First-principles data

## a-InGaZnO4 cooled at a rate of 3 × 10¹² K/s, Ga atom (neighbours O at 1.83, 1.87, 1.88 and 1.91 Å; nearest metal Zn at 2.98 Å; 4.57 Å from the defect) at an O vacancy (charge +1; the missing O was bonded to 2 Ga and 2 Zn; nearest metals Ga at 1.8 Å, Zn at 2.0 Å, Zn at 2.3 Å, Ga at 2.4 Å and Ga at 3.6 Å)
r2SCAN results
remark: a learned potential made the glass; this form is never the stable one in HSE06
s-projected atomic spin population (PAW sphere): 0.003 electrons
p contribution to the atom's net spin in its projector augmented-wave (PAW) sphere: 0.003 electrons
nd↑ − nd↓ in the atom's PAW sphere: 0.001 electrons